We ran PET-OMat-S (machine-learned potential) on ordered GaP0.8Sb0.2 (R3m, No. 160) (remark: without LO-TO splitting) and found that its highest Γ-point phonon frequency is 360 1/cm.